compound	symmetry	system	method	remark	substitution energy E_sub [eV]
BaSrGe2	Pmc21	La substituting for Ba, 1 in 8	GGA-PBEsol	-	-0.26
NbCrP	P31m	point defect Cl(P) (next to 6 Cr and 3 Nb), 1 out of 9	AM05	doubtful: it includes the strain energy of another functional's geometry	4.04
4H-SiC	-	point defect Cl(C) (site 1 of 2), 1 out of 16	TM	-	4.33
Mg₃HfIn₄	C2/m	point defect Cd(Mg) (next to 4 Hf and 8 In), 1 out of 12	HSE06 hybrid DFT	-	0.21
alpha-Sn	-	point defect Pb(Sn), 1 out of 32	r2SCAN+SOC	doubtful: it includes the strain energy of another functional's geometry	0.28
HfPdCu	P4/nmm	point defect Ag(Pd), 1 out of 8	r2SCAN meta-GGA	-	1.37
Y₂IrSi	C2	point defect Au(Ir), 1 out of 7	r2SCAN+SOC	doubtful: it includes the strain energy of another functional's geometry	0.10
Mg2PbMnO6	R3	Li substituting for Mg (site 1 of 2), 1 in 8	MS-PBEl	doubtful: it includes the strain energy of another functional's geometry	3.42
FeTi₂O₅	P1̄	point defect F(O) (next to 2 Fe and 2 Ti), 1 out of 20	GGA-PBEsol	doubtful: it relaxed to a cell whose proportions differ from the given one's by over 8%	-0.19
YNpSb₂	P4/mmm	point defect Nb(Np), 1 out of 8	GGA-PBEsol	-	0.50
Cd3Se2Te	Fdd2	As substituting for Se (site 2 of 3), 1 in 8	LAK	doubtful: it includes the strain energy of another functional's geometry	2.21
InGa₄Al₃Sb₈	R3m	point defect Cd(Ga) (site 4 of 4), 1 out of 16	GGA-PBEsol	-	0.58
ZrCuAl₂	C2/m	point defect Nb(Zr) (16-fold site), 1 out of 9	r2SCAN meta-GGA	-	0.52
InAl4P3Sb2	R3m	Cd substituting for In, 1 in 4	vdW-DF2	-	0.27
Hf2Zr2C3O	R-3m	S substituting for O, 1 in 4	GGA-PBEsol	-	3.05
Al8C3N4	R-3m	As substituting for Al (next to 1 N), 1 in 24	MACE-MPA-0 (machine-learned potential)	-	3.48
Zr₂TiSe₃Te₃	Cm	point defect Br(Se) (next to 3 Zr), 1 out of 9	DFT-LDA	doubtful: it includes the strain energy of another functional's geometry	-0.54
Nb6RuIn	Pm-3	Cu substituting for Ru, 1 in 4	mBEEF	doubtful: it includes the strain energy of another functional's geometry	1.56
CsCl-type VRu	-	point defect Lu(V), 1 out of 16	MACE-MPA-0 (machine-learned potential)	-	-0.44
Zr₆RuBi₂	P31m	point defect Ti(Zr) (13-fold site), 1 out of 18	r2SCAN+SOC	doubtful: it includes the strain energy of another functional's geometry	0.65
CaPd₆Bi	P4/mmm	point defect Ti(Ca), 1 out of 4	PET-OMAD-S (machine-learned potential)	-	-0.78
n = 2 Ruddlesden–Popper Sr₃Ti₂O₇	-	point defect P(Ti), 1 out of 8	r2SCAN+D3(BJ)-ATM	-	5.27
Sc₄InAlN₆	P3m1	point defect Sn(In), 1 out of 4	HSE06 hybrid DFT	doubtful: it includes the strain energy of another functional's geometry	0.62
B2 RhAl	Pm3̄m	point defect Nb(Al), 1 out of 16	GGA-PBEsol	-	2.17